At the DFT-r2SCAN level, NiPdRuTa in Pmmm shows an EFG V_zz (Ta) of 2.37 ×10²¹ V/m², a tantalum electric field gradient (EFG) asymmetry parameter of 0.66, a size of the Ta NMR quadrupolar coupling C_Q of 182 MHz, a highest ν_NQR(Ta) of 37.2 MHz, an EFG V_zz (Ni) of 1.95 ×10²¹ V/m² and a nickel electric field gradient (EFG) asymmetry parameter of 0.16.
At the DFT-r2SCAN level, K3Ta3Si2O13 in P-62m shows an EFG V_zz (Ta) of -14.9 ×10²¹ V/m², a tantalum electric field gradient (EFG) asymmetry parameter of 0.07, a size of the Ta NMR quadrupolar coupling C_Q of 1145 MHz, a highest ν_NQR(Ta) of 245 MHz, an EFG V_zz (Si) of 2.79 ×10²¹ V/m² and a silicon electric field gradient (EFG) asymmetry parameter of 0.00.
According to DFT-r2SCAN, Ba2InPt2 in Immm has a reflectivity (450 nm) of 40 %, a reflectivity (550 nm) of 49 %, a reflectivity (633 nm) of 50 % and a reflectivity (650 nm) of 51 %.
At the DFT-r2SCAN level, Pd9Sc2Y in P4/mmm shows a reflectivity (450 nm) of 66 %, a reflectivity (550 nm) of 57 %, a reflectivity (633 nm) of 50 % and a reflectivity (650 nm) of 48 %.
According to DFT-r2SCAN, P5Y in P2_1/m has an elastic constant C46 of -6.0 GPa.
At the r2SCAN+U level, Mn3O13P3Zn in P2_1/m shows a shortest P–O distance of 1.50 Å, a shortest Mn–O distance of 1.84 Å and a shortest Zn–O distance of 1.96 Å.
According to DFT-r2SCAN, PS2Sc6Se3 in C2/m has a shear modulus μ of 56.2 GPa, an elastic modulus of 140 GPa, a lateral contraction ratio ν of 0.25, a density ρ of 4.32 g/cm3, a bulk modulus under hydrostatic loading of 92.6 GPa and an elastic anisotropy index Aᵁ of 0.74.
At the r2SCAN + spin-orbit coupling level, BaSn2Te3 in Pmc2_1 shows a valence-band spin splitting Δ_v of 77 meV, a conduction band spin-splitting energy of 41 meV and a conduction-band spin-splitting coefficient α of 0.55 eV Å.
At the r2SCAN shifted to the HSE06 gap level, F2Na5PS4 in Amm2 shows a refractive index n along [100] at λ = 589 nm of 1.86, an index of refraction for b-polarized light (589 nm) of 1.87 and a n (E ∥ c, λ = 589 nm) of 1.87.
At the r2SCAN+rVV10 level, Bi3La5 in P6_3/mcm shows a compression modulus of 54 GPa.
According to DFT-r2SCAN, B12BaLa in P4/mmm has a real relative permittivity (n² − k²) at 633 nm of 6.3 and an imaginary permittivity ε″ at 633 nm of 0.83.
According to r2SCAN+rVV10, GeRb2SSeTe in C2/m has a 4p orbital population per Rb atom (occupied states) of 6.0, an occupied Rb 4p band center relative to the valence band maximum of -10.64 eV, a 4s orbital population per Ge atom (occupied states) of 1.3, an occupied Ge 4s band center relative to the valence band maximum of -9.45 eV, a 4p orbital population per Ge atom (occupied states) of 2.3 and a 5s orbital population per Te atom (occupied states) of 1.8.